CrSeI (P2_1/m, monoclinic); r2SCAN meta-GGA; direction-averaged hole mass mh (harmonic mean): 1.035 m_0; highest spin moment of any atom: 3.224 μ_B
Cu2Au (I4/mmm, tetragonal), point defect Ag_{Au}, 20% Ag-doped; MVS; N(E) within ~0.4 eV of EF: 0.271 states/eV per atom
ZrHf2Mn2S8 (C2, monoclinic); GAM; formation enthalpy: -1.00 eV per atom
Mo8WTa3 (Immm, orthorhombic), (001) slab, d_slab = 4.8 Å; r2SCAN meta-GGA; surface energy: 3.78 J m-2
PbCd3S4 (Pm-3m, cubic); rev-vdW-DF2; formation enthalpy: -0.59 eV per atom
AlNi2P (P2_1/c, monoclinic), (010) slab, d_slab = 5.4 Å; r2SCAN meta-GGA; surface energy: 1.44 J m-2
ordered GeS0.5Te0.5 (Pmc2_1, orthorhombic); rSCAN; direction-averaged hole mass mh (harmonic mean): 1.360 m_0
PtCaH4 (Immm, orthorhombic), (100) slab, d_slab = 5.8 Å; PET-MAD-S 1.6 (machine-learned potential); surface energy: 0.69 J m-2
Li2AlPt3Pd6 (C2/m); DFT (PBEsol); isotropic aggregate VP: 4.573 km/s; speed of sound (shear waves, polycrystal): 2.212 km/s; Debye temperature from elastic wave velocities: 306.5 K
ordered WS0.25Te1.75 (Pm, monoclinic), point defect Se_{Te} (site 6 of 7), 1-in-14 replacement; HSE12; theoretical maximum bandgap in the neighbourhood of the Fermi energy: 1.090 eV; theoretical electronic gap between occupied and empty levels: 1.090 eV
ZrTi2SnSe8 (P2); DFT-LDA (remark: doubtful: it includes the strain energy of another functional's geometry); energy relative to the composition-weighted average of ZrSn3Se8 and ZrTi3Se8 in their P2/m forms: 31.53 meV per atom
Zn3Au2 (P-3m1, trigonal); MVS; N(E) within ~0.4 eV of EF: 0.326 states/eV per atom